{"formula": "Tl2Cu2ZrS4", "sg": "P-1", "case": "Se_S (3-fold site), sublattice concentration 1/12", "xc": "r2SCAN", "lattice constant a [Å]": 3.797, "b-axis length [Å]": 7.195, "cell parameter along the c axis [Å]": 7.724, "average distance from the dopant site to its nearest neighbor [Å]": 2.430, "per-atom volume change ΔV/V_0 [%]": 0.987}
{"formula": "Ge3Se4", "sg": "C2/m", "xc": "PBEsol", "average volume per atom [Å³ per atom]": 22.3}
{"formula": "Co4Pd(10-11)", "sg": "R-3m", "case": "4.4 Å thin film", "xc": "PBEsol+DMFT", "largest screened d-shell local moment in the paramagnetic phase [μ_B]": 1.632, "maximum equal-time d-shell moment [μ_B]": 1.888, "m*/m_band": 4.134}
{"formula": "Cd3HgS4", "sg": "Amm2", "xc": "r2SCAN", "Debye temperature from elastic wave velocities [K]": 198.4}
{"formula": "Y4PdGa12", "sg": "Im-3m", "case": "neutral Ga_Y, 34-atom host supercell", "xc": "r2SCAN", "density of states within about 0.4 eV of the Fermi energy [states/eV per atom]": 0.292}
{"formula": "Rh3In4(0001)", "sg": "R-3m", "case": "7.2 Å thin film", "xc": "r2SCAN", "density of states within about 0.2 eV of the Fermi energy [states/eV per atom]": 0.564}
{"formula": "KTlSe2", "sg": "I4/mcm", "case": "Hg_Tl, sublattice concentration 1/8", "xc": "AM05", "theoretical maximum gap around the Fermi energy [eV]": 1.066, "theoretical occupied-unoccupied gap [eV]": 0.000}
{"formula": "Mg5Al9", "sg": "R-3m", "case": "neutral V_Al (site 3 of 3), 56-atom supercell, Mg-rich conditions", "xc": "r2SCAN", "remark": "doubtful", "formation energy E_f [eV]": 0.57}
{"formula": "NbVCo2", "sg": "P4/mmm", "case": "Ni substituting for Co, 1 in 16", "xc": "PBEsol", "substitution energy E_sub [eV]": 0.12}
{"formula": "MoB", "case": "(100)-oriented slab, approx. thickness 8 Å, Ta instead of the outermost Mo", "xc": "r2SCAN", "density of states within about 0.2 eV of the Fermi energy [states/eV per atom]": 0.588}
{"formula": "Y2Ge3N4O3(100)", "sg": "P-42_1m", "case": "11.7 Å thin film", "xc": "r2SCAN", "E_surf [J/m2]": 1.98}
{"formula": "CsLiTiF6", "sg": "P312", "case": "(11-20) surface, 5.3 Å film", "xc": "HSE06", "E_surf [J/m2]": 0.18}
{"formula": "CaTiNbIr2", "sg": "I-4m2", "case": "neutral V_Ca, 25-atom host supercell", "xc": "v2-sregTM", "density of states within about 0.4 eV of the Fermi energy [states/eV per atom]": 0.695}
{"formula": "RuNi4Al5", "sg": "P4/mmm", "case": "Pb_Al (site 3 of 3), sublattice concentration 1/20", "xc": "r2SCAN", "density of states within about 0.4 eV of the Fermi energy [states/eV per atom]": 0.433}
{"formula": "AgRhF4", "sg": "C2/c", "case": "neutral V_Ag, 24-site supercell, all Δμ = 0 relative to the elemental phases", "xc": "r2SCAN+D3(BJ)", "formation energy E_f [eV]": 1.12}
{"formula": "Nb3B4(010)", "sg": "Immm", "case": "4.9 Å thin film", "lab value": "Nb3B4 (Immm): work function 3.88 eV (extrapolated to 0 K from linear high-temperature dependence)", "xc": "HSE06", "work function φ [eV]": 4.44}
{"formula": "LaGa2Ge2(11-20)", "sg": "P-3m1", "case": "8.8 Å thin film", "xc": "PBEsol", "theoretical bandgap [eV]": 0.00}
{"formula": "Pb2CdSeTe2", "sg": "P-3m1", "case": "neutral Cd-on-Pb antisite, 24-atom cell, from the pure elements", "xc": "r2SCAN", "formation energy E_f [eV]": 0.28}
{"formula": "Ca3InO", "sg": "Pm-3m", "case": "Na_Ca, x_Na = 4.17%", "xc": "HSE06", "density of states within about 0.4 eV of the Fermi energy [states/eV per atom]": 0.412}
{"formula": "PbSn2Te3(100)", "sg": "Immm", "case": "9.0 Å thin film", "xc": "PET-MAD-S 1.6 (machine-learned potential)", "E_surf [J/m2]": 0.24}
{"formula": "BiGaTeO6", "sg": "P312", "case": "(11-20) surface, 10.4 Å film", "xc": "HSEsol+SOC", "EA [eV]": 4.52}
{"formula": "Ti4Co", "sg": "I4/m", "xc": "MACE-MPA-0 (machine-learned potential)", "average volume per atom [Å³ per atom]": 15.3}
{"formula": "LaPd5P", "sg": "P4/mmm", "case": "Ca_La, sublattice concentration 1/4", "xc": "r2SCAN+SOC", "density of states within about 0.4 eV of the Fermi energy [states/eV per atom]": 0.328}
{"formula": "Fr2Na3I5", "sg": "C2/m", "xc": "PBEsol", "effective mass of electrons [m_e]": 0.28}
{"formula": "La2IrPd", "sg": "Amm2", "xc": "PBEsol", "density of states within about 0.2 eV of the Fermi energy [states/eV per atom]": 0.556, "average electron speed at the Fermi level [10⁵ m/s]": 5.234}
{"formula": "Ca4PAsBr2", "sg": "P2/m", "case": "Se substituting for Br (site 2 of 2), 1 in 8", "xc": "PBEsol", "remark": "doubtful", "net spin magnetisation per cell [μ_B]": 0.164, "largest on-site spin moment [μ_B]": 0.018}
{"formula": "YZrCo2(110)", "sg": "P4/mmm", "case": "6.8 Å thin film", "xc": "LDA", "work function φ [eV]": 3.87}
{"formula": "Co2PdAl3(110)", "sg": "P4/mmm", "case": "4.0 Å thin film", "xc": "r2SCAN", "density of states within about 0.2 eV of the Fermi energy [states/eV per atom]": 0.460, "spin polarisation of the electronic states near the Fermi level [%]": -11.69, "largest on-site spin moment [μ_B]": 1.375}
{"formula": "K8CaSe9", "sg": "Cm", "case": "intermediate defect pair", "xc": "r2SCAN", "lattice constant a [Å]": 15.25, "b-axis length [Å]": 15.12, "cell parameter along the c axis [Å]": 10.69, "closest separation of the Ca atom pair [Å]": 4.396}
{"formula": "Mg5Rh6Sn(010)", "sg": "Cmmm", "case": "6.6 Å thin film", "xc": "HSE06", "remark": "doubtful", "work function φ [eV]": 4.32}
{"formula": "Nb4W2Mo3", "sg": "P-3m1", "xc": "v2-sregTM", "remark": "doubtful: the average over energy may be far from the value at the Fermi level itself, and can even change the other way", "density of states within about 0.4 eV of the Fermi energy [states/eV per atom]": 0.587}
{"formula": "In4Se3S", "sg": "R3m", "xc": "HSE06+D3(BJ)", "theoretical maximum gap around the Fermi energy [eV]": 1.248, "theoretical occupied-unoccupied gap [eV]": 1.248}